Q: What does r²SCAN+U give for GaMoF6 (space group R-3) (at 600 K)?
A: The wavenumber below which modes carry 50% of the heat in a polycrystal with 100 nm grains is 71 cm⁻¹ and the wavenumber below which modes carry 90% of the heat in a polycrystal with 100 nm grains is 203 cm⁻¹.

Q: What does r²SCAN+rVV10 give for Hg3AsS4Cl (space group P63mc) (at 300 K)?
A: The wavenumber below which modes carry 50% of the heat in a polycrystal with 100 nm grains is 28 cm⁻¹ and the wavenumber below which modes carry 90% of the heat in a polycrystal with 100 nm grains is 96 cm⁻¹.

Q: What does DFT (r2SCAN) give for orthorhombic CuBSeS (space group I212121, #24) (at 600 kelvin)?
A: The wavenumber below which modes carry 50% of the heat in a polycrystal with 100 nm grains is 57 cm⁻¹ and the wavenumber below which modes carry 90% of the heat in a polycrystal with 100 nm grains is 170 cm⁻¹.

Q: What does r²SCAN+U give for trigonal NiTiTeO6 (space group P-31c, #163) (at 300 kelvin)?
A: The wavenumber below which modes carry 50% of the heat in a polycrystal with 100 nm grains is 96 cm⁻¹ and the wavenumber below which modes carry 90% of the heat in a polycrystal with 100 nm grains is 271 cm⁻¹.

Q: What does DFT (r2SCAN) give for Ba7Pd(BO3)6 (space group R-3) (at 300 K)?
A: The wavenumber below which modes carry 50% of the heat in a polycrystal with 100 nm grains is 41 cm⁻¹ and the wavenumber below which modes carry 90% of the heat in a polycrystal with 100 nm grains is 122 cm⁻¹.

Task: estimate the DFT (r2SCAN) result for triclinic Ba(AsF6)F (space group P-1, #2) (at 300 kelvin).
Answer: wavenumber below which modes carry 50% of the heat in a polycrystal with 100 nm grains 54 cm⁻¹ and wavenumber below which modes carry 90% of the heat in a polycrystal with 100 nm grains 379 cm⁻¹

Task: estimate the r²SCAN+rVV10 result for hexagonal Mo2TeSe3 (space group P-6m2, #187) (at 300 kelvin).
Answer: wavenumber below which modes carry 50% of the heat in a polycrystal with 100 nm grains 82 cm⁻¹ and wavenumber below which modes carry 90% of the heat in a polycrystal with 100 nm grains 132 cm⁻¹

Task: estimate the DFT (r2SCAN) result for triclinic BaGeB2S6 (space group P1, #1) (at 300 kelvin).
Answer: wavenumber below which modes carry 50% of the heat in a polycrystal with 100 nm grains 55 cm⁻¹ and wavenumber below which modes carry 90% of the heat in a polycrystal with 100 nm grains 230 cm⁻¹

Task: estimate the r²SCAN+U result for monoclinic Ba2FeScO5 (space group P21/m, #11) (at 300 kelvin).
Answer: wavenumber below which modes carry 50% of the heat in a polycrystal with 100 nm grains 64 cm⁻¹ and wavenumber below which modes carry 90% of the heat in a polycrystal with 100 nm grains 313 cm⁻¹

Task: estimate the r²SCAN+rVV10 result for orthorhombic Sr2SiSe4 (space group Ama2, #40) (at 300 kelvin).
Answer: wavenumber below which modes carry 50% of the heat in a polycrystal with 100 nm grains 44 cm⁻¹ and wavenumber below which modes carry 90% of the heat in a polycrystal with 100 nm grains 160 cm⁻¹

Q: What does r²SCAN+rVV10 give for monoclinic BaP3 (space group P21/c, #14) (at 600 kelvin)?
A: The wavenumber below which modes carry 50% of the heat in a polycrystal with 100 nm grains is 44 cm⁻¹ and the wavenumber below which modes carry 90% of the heat in a polycrystal with 100 nm grains is 104 cm⁻¹.

Task: estimate the DFT (r2SCAN) result for La3Sc5O12 (space group Ia-3d) (at 300 K).
Answer: wavenumber below which modes carry 50% of the heat in a polycrystal with 100 nm grains 50 cm⁻¹ and wavenumber below which modes carry 90% of the heat in a polycrystal with 100 nm grains 207 cm⁻¹

Q: What does DFT (r2SCAN) give for orthorhombic indium oxyhydroxide (space group Pmn21, #31) (at 300 kelvin)?
A: The wavenumber below which modes carry 50% of the heat in a polycrystal with 100 nm grains is 100 cm⁻¹ and the wavenumber below which modes carry 90% of the heat in a polycrystal with 100 nm grains is 193 cm⁻¹.

Q: What does DFT (r2SCAN) give for rhombohedral Na4TlIn3O8 (space group R-3m, #166) (at 300 kelvin)?
A: The wavenumber below which modes carry 50% of the heat in a polycrystal with 100 nm grains is 83 cm⁻¹ and the wavenumber below which modes carry 90% of the heat in a polycrystal with 100 nm grains is 221 cm⁻¹.

Task: estimate the DFT (r2SCAN) result for trigonal YRhTeO6 (space group P-31c, #163) (at 300 kelvin).
Answer: wavenumber below which modes carry 50% of the heat in a polycrystal with 100 nm grains 97 cm⁻¹ and wavenumber below which modes carry 90% of the heat in a polycrystal with 100 nm grains 232 cm⁻¹

Task: estimate the DFT (r2SCAN) result for ZrSnO4 (space group C2/c) (at 600 K).
Answer: wavenumber below which modes carry 50% of the heat in a polycrystal with 100 nm grains 95 cm⁻¹ and wavenumber below which modes carry 90% of the heat in a polycrystal with 100 nm grains 384 cm⁻¹